Calculated properties

Within DFT-r2SCAN, zinc blende GaN with Ca on 8.33% of the cation sites and Sn on 8.33% of the cation sites (stress-free, one quasi-random Ga40Ca4Sn4N48 cell) (remark: not checked against measurements) is found to have an a-axis length of 4.596 angstrom.
Molybdenum on the titanium site in tetragonal strontium titanate in I4/mcm (total magnetic moment 2 μB for q = 0 and 3 μB for q = -1) was studied in DFT-r2SCAN (remark: depends on the cell's size; may include a distortion of the host itself; such values missed their lab check), where its lattice relaxation energy in charge state 0, starting from the relaxed structure of charge state -1 equals 0.54 eV, its S (q = 0, from the q = -1 geometry) equals 9.6, its effective phonon energy ħΩ in charge state 0, along the 0/-1 configuration coordinate equals 37 meV, its lattice relaxation energy in charge state -1, starting from the relaxed structure of charge state 0 equals 0.50 eV, its S (q = -1, from the q = 0 geometry) equals 8.7 and its effective phonon energy ħΩ in charge state -1, along the 0/-1 configuration coordinate equals 36 meV.
1L H-WTe2 on polar 1L CuInP2S6 (√3×√3 on 1×1 cells, rotated by 30°, the polar layer strained to fit, the polar layer's dipole away from H-WTe2, which lies on its side without the Cu) was studied in rev-vdW-DF2 with spin-orbit coupling (remark: not checked against measurements; rough, as the gap is nearly or fully closed), where its valence band offset (H-WTe2's edge minus the polar layer's) equals 1.529 eV, its valence band edge of H-WTe2 relative to the vacuum below the polar layer equals -4.474 eV and its conduction band edge of H-WTe2 relative to the vacuum below the polar layer equals -3.629 eV.
One Xe atom in amorphous GeSe2 (at one cell's bottleneck, centred 2.5 Å from the nearest atom of the undisturbed glass, closest contact Xe to Se 3.16 Å, at the transition state) was studied in r2SCAN+rVV10 (remark: a learned potential made the glass; the top is approximate, as no saddle converged), where its guest harm. vib. freq. (highest, glass fixed) equals 110 cm⁻¹ and its 2nd highest harmonic frequency of the guest (host atoms fixed) equals 70 cm⁻¹.
Within DFT-r2SCAN, an O atom (bonded to 4 Zn; 3.08 Å from the defect) at interstitial H (charge +1; as a hydroxyl; nearest metals Zn at 2.4 Å, Zn at 2.5 Å, In at 2.6 Å, In at 2.9 Å and Zn at 2.9 Å) in amorphous ternary oxide containing indium and zinc in a mole ratio of 1 to 3 (remark: such values missed their lab check; a learned potential made the glass; includes a lasting rearrangement of the glass; the sign means little, as η is near 1) is found to have a ¹⁷O QCC (C_Q) of 1.51 MHz and a quadrupolar asymmetry parameter ηQ of 0.94.
Within finite-field PBEsol, those unreacted O-H bonds that were held in place (4 per cell) around the step O-HfCl3* + H2O → O-HfCl2(OH)* + HCl (earlier: HfCl4 binds at O-H and loses Cl as HCl) on low-cristobalite SiO2(101) (single-silanol coverage: 4.9 nm⁻²) (supercell cross-section 1.6 nm²) (remark: not checked against measurements; the product may have lower forms; each bond is taken as a local mode) is found to have a total integrated IR intensity of their stretching bands after the step (out-of-plane polarization) of 204 km/mol.
Yttrium on the hafnium site paired with hydrogen in an interstitial position in HfZrO4 (HZO) in Pc (alloy with ordered site occupancies, energetically preferred defect structure taken separately for each charge) was studied in DFT-r2SCAN (remark: not checked against measurements), where its minimum principal component of the elastic dipole tensor for q = 0 (positive = expansive) equals 8.0 eV, its intermediate eigenvalue of the elastic dipole tensor in charge state 0 (positive for lattice expansion) equals 11.5 eV and its largest principal value of the elastic dipole tensor in charge state 0 (positive for lattice expansion) equals 13.3 eV.
A free-standing 1.85 nm thick (111) film of TiAl (titanium aluminide) in P4/mmm (8 atomic layers thick, indices refer to the four-atom unit cell) was studied in PBEsol on rescaled r2SCAN geometries (remark: a lower magnetic state may have been missed; functionals differ widely on its moments), where its density of states at the Fermi level equals 1.01 states/(eV atom).
O vacancy with 2 added H atoms near the amorphous ZrO2/amorphous Al2O3 interface (0.1 Å from interface 1 on the amorphous Al2O3 side) was studied in DFT-HSE06 (remark: one site in one model; not checked against measurements), where its total binding energy with respect to 2 isolated H atoms (positive = stable), with the charge state held at +1 equals 4.80 eV, its total binding energy with respect to 2 isolated H atoms (positive = stable), with the charge state held at 0 equals 5.33 eV, its total binding energy with respect to 2 isolated H atoms (positive = stable), with the charge state held at -1 equals 5.40 eV, its total binding energy with respect to 2 isolated H atoms (positive = stable), with the charge state held at -2 equals 5.43 eV and its energy released on binding 2 free H atoms, for EF = E_CBM of amorphous ZrO2 equals 5.40 eV.
A Si atom (bonded to 4 F, and to N of the surface) of intact adsorbed SiF4 on Si(100)-(2×1) slab with one NH2 at the same end of every dimer in a row and one H at the opposite end (coverage = 0.85/nm2) was studied in r2SCAN ΔSCF on r2SCAN+rVV10 geometries (remark: its lab check passed, but had no case like this), where its Si 2p3/2 binding energy (referenced to the vacuum level of the adsorbate-free surface, calibrated to one measured line) equals 108.26 eV, its binding energy offset of the silicon 2p3/2 photoemission peak from the substrate's own peak equals 5.02 eV, its ΔBE_initial(Si 2p3/2) vs. substrate peak equals 2.42 eV and its Si 2p3/2 XPS shift due to final-state effects, measured from the substrate's own peak equals 2.60 eV.
Within r2SCAN-D4/SMD//B3LYP-D4, the aqueous cleavage of the Ta-O bond of TaO(OH)2-OTaO(OH)2 (a cluster model of Ta2O5) by HF2⁻ (2 further explicit waters, etchant at 1 mol/L, an alternative to the lowest path found, a path on which the metal first binds the new group) (remark: this method missed its lab check; the vibrations don't confirm a saddle; the metal has fewer neighbors than in many solids, so may react far more easily than its film; the metal may hold too few waters; ωB97M-V's barriers on metals are below measured ones; forms with a further bridge, which can be much lower, were left out) is found to have a Gibbs free energy of activation ΔG‡ at 25 °C for the greatest climb from the reactants or any previously reached minimum of 60.1 kJ/mol.
Within RPBE on r2SCAN geometries, Be_W in a-W39Si23N38 (mean across local environments, one per site) (remark: not checked against measurements; a learned potential made the glass; the glass settled further at some sites) is found to have a substitutional formation energy referenced to bulk Be and bulk W of 0.01 eV.
The band of the scissor of CH2 bonded to C and three Ru (2 modes per cell) at the reacting site after the step ZnEt* → Zn* + Et* (earlier: ZnEt2 dissociates at its bond to Et) on bare Ru(0001) (1.0 nm² cell) was studied in DFT-PBEsol (remark: not checked against measurements; the product may have lower forms), where its out-of-plane IR intensity per cell equals 0.1 km/mol.
Si on B's site next to a vacancy of N in BN in F-43m (charge +1, spin 1/2, about Cs symmetry, nucleus: N with 3 B at 1.55 to 1.58 Å and 1 Si at 1.81 Å, 2.97 Å from the atom with the most spin, mean of 2 alike) was studied in DD-PBE0 on HSE06 geometries, where its ¹⁴N Fermi contact hyperfine constant equals 9.89 MHz, its ¹⁴N anisotropic hyperfine constant b (A∥ = a + 2b) equals 1.41 MHz, its CQ(¹⁴N) equals -0.83 MHz and its Voronoi atomic spin population ρ equals 0.024 electrons.
Vacancy-assisted zirconium migration in RhAl (rhodium aluminide) in Pm-3m (substituting for Al, as a complex with a vacant Al site) was studied in RPBE on r2SCAN geometries (remark: not checked against measurements; activation energies built on it missed their lab check), where its 3D migration barrier equals 2.19 eV and its maximum saddle-point energy of the dopant-moving jumps, with the lowest dopant–vacancy pair as zero equals 2.19 eV.
Within DFT-r2SCAN, an S atom replacing Si at the coincident-lattice interface between tetragonal MoSi2(110) and the O-terminated (0001) face of α-quartz SiO2 (areal solute density 1/1.59 nm⁻², commensurate 9:7 surface cells, θ = 19°, ε(SiO2) = 4.4%, 4%) (remark: this method missed its lab check; an idealized interface, with no sites tried inside the SiO2; the partner has distorted; the conductor would break within itself first; the fracture surfaces are metastable; the bare oxygen-rich face may have a lower form) is found to have a Rice-Wang embrittlement energy per solute atom, signed negative for embrittlers and positive for cohesion enhancers, solute ending up on the MoSi2 fracture surface of -1.46 eV and a ΔW_sep (solute on the MoSi2 fracture surface) of -0.15 J/m2.